[r2SCAN] CrB2 (chromium diboride) (Cmmm, no. 65), ↑↑↓↓ spin order: total magnetic moment per atom = 0.0 μB per atom
[r2SCAN+D3(BJ)] HgVS2 (Pmc21), spins alternating (100) planes: total magnetic moment per atom = 0.0 μB per atom